Computed values

compound, system, method, remark, result
transformation of HF plus Ge(OH)4 into H2O plus GeF(OH)3 under aqueous conditions, "undissociated molecules at 1 mol/L in pure water, no explicit solvent", PBE0-D3(BJ)/SMD//B3LYP-D4, checked against only a few measurements; the continuum hydrates HF too weakly, Gibbs free energy change for the reaction at 25 °C -20.6 kJ mol⁻¹
HBr + In(OH)2(OIn(OH)2(H2O))(H2O) → InBr(OH)2(H2O) + In(OH)3(H2O) in aqueous solution, "undissociated molecules at 1 mol/L in pure water, no explicit solvent", LC-ωPBE-D3(BJ)/SMD//B3LYP-D4, checked against only a few measurements, Gibbs free energy change for the reaction at 25 °C -69.1 kJ mol⁻¹
transformation of H2O2 plus GeH2F(GeH3) into H2O plus GeH2F(OGeH3) under aqueous conditions, "undissociated molecules at 1 mol/L in pure water, no explicit solvent", r²SCAN-D4/SMD//B3LYP-D4, checked against only a few measurements, Gibbs free energy change for the reaction at 25 °C -361.1 kJ mol⁻¹
the aqueous reaction H2O2 + SiH(OSiH3)3 → H2O + Si(OH)(OSiH3)3, "undissociated molecules at 1 mol/L in pure water, no explicit solvent", r²SCAN-D4/SMD//B3LYP-D4, checked against only a few measurements, Gibbs free energy change for the reaction at 25 °C -441.3 kJ mol⁻¹
the aqueous reaction Si(OH)2(CH3)(OSiH3) + H2O2 → Si(OH)2(CH3)(OOH) + SiH3(OH), "undissociated molecules at 1 mol/L in pure water, no explicit solvent", ωB97M-V/C-PCM//B3LYP-D4, checked against only a few measurements, Gibbs free energy change for the reaction at 25 °C 26.1 kJ mol⁻¹
aqueous reaction Si(OH)3(CH=CH2) + H2O → CH2(=CH2) + Si(OH)4, "undissociated molecules at 1 mol/L in pure water, no explicit solvent", LC-ωPBE-D3(BJ)/SMD//B3LYP-D4, checked against only a few measurements, Gibbs free energy change for the reaction at 25 °C -98.9 kJ mol⁻¹
reaction H3PO4 + SiH(OH)2(NHSiH3) → SiH3(NH2) + P(O)(OH)2(OSiH(OH)2) in water, "undissociated molecules at 1 mol/L in pure water, no explicit solvent", ωB97M-V/SMD//B3LYP-D4, checked against only a few measurements, Gibbs free energy change for the reaction at 25 °C -30.3 kJ mol⁻¹; ΔE_elec of reaction -35.1 kJ mol⁻¹
HF + In(OH)2(OInF(OH)(H2O))(H2O) → InF2(OH)(H2O) + In(OH)3(H2O) in aqueous solution, "undissociated molecules at 1 mol/L in pure water, no explicit solvent", LC-ωPBE-D3(BJ)/SMD//B3LYP-D4, checked against only a few measurements; the continuum hydrates HF too weakly, Gibbs free energy change for the reaction at 25 °C -2.4 kJ mol⁻¹
transformation of H2O2 plus Si(OH)2(SiH3)2 into H2O plus Si(OH)2(SiH3)(OSiH3) under aqueous conditions, "undissociated molecules at 1 mol/L in pure water, no explicit solvent", LC-ωPBE-D3(BJ)/SMD//B3LYP-D4, checked against only a few measurements, Gibbs free energy change for the reaction at 25 °C -534.3 kJ mol⁻¹
the aqueous reaction H2O + Ge(OH)(GeH3)2(SiH3) → GeH4 + Ge(OH)2(GeH3)(SiH3), "undissociated molecules at 1 mol/L in pure water, no explicit solvent", ωB97M-V/C-PCM//B3LYP-D4, checked against only a few measurements, Gibbs free energy change for the reaction at 25 °C -12.3 kJ mol⁻¹
reaction of Ge(OH)3(OGe(OH)3) with NH2OH in water to yield Ge(OH)3(ONH2) and Ge(OH)4, "undissociated molecules at 1 mol/L in pure water, no explicit solvent", r²SCAN-D4/SMD//B3LYP-D4, checked against only a few measurements, Gibbs free energy change for the reaction at 25 °C 5.0 kJ mol⁻¹
reaction SiF2(OSiH3)2 + H3PO4 → SiF2(OSiH3)(OP(O)(OH)2) + SiH3(OH) in aqueous solution, "undissociated molecules at 1 mol/L in pure water, no explicit solvent", DLPNO-CCSD(T)/CBS//B3LYP-D4 plus ωB97M-V/SMD solvation, checked against only a few measurements, Gibbs free energy change for the reaction at 25 °C 23.3 kJ mol⁻¹
transformation of CH3C(O)OOH plus GeH(GeH3)2(SiH3) into CH3COOH plus Ge(OH)(GeH3)2(SiH3) under aqueous conditions, "undissociated molecules at 1 mol/L in pure water, no explicit solvent", PBE0-D3(BJ)/SMD//B3LYP-D4, checked against only a few measurements, Gibbs free energy change for the reaction at 25 °C -342.3 kJ mol⁻¹
transformation of HF plus GeH(GeH3)3 into GeF(GeH3)3 plus H2 under aqueous conditions, "undissociated molecules at 1 mol/L in pure water, no explicit solvent", r²SCAN-D4/SMD//B3LYP-D4, checked against only a few measurements; the continuum hydrates HF too weakly, Gibbs free energy change for the reaction at 25 °C -29.7 kJ mol⁻¹
transformation of H2O2 plus GeHF(GeH3)2 into H2O plus GeF(OH)(GeH3)2 under aqueous conditions, "undissociated molecules at 1 mol/L in pure water, no explicit solvent", ωB97M-V/SMD//B3LYP-D4, checked against only a few measurements, Gibbs free energy change for the reaction at 25 °C -375.9 kJ mol⁻¹; ΔE_elec of reaction -394.2 kJ mol⁻¹
reaction of Sn(OH)3(OSn(OH)3) with NH2OH in water to yield Sn(OH)3(ONH2) and Sn(OH)4, "undissociated molecules at 1 mol/L in pure water, no explicit solvent", ωB97M-V/C-PCM//B3LYP-D4, checked against only a few measurements, Gibbs free energy change for the reaction at 25 °C 9.1 kJ mol⁻¹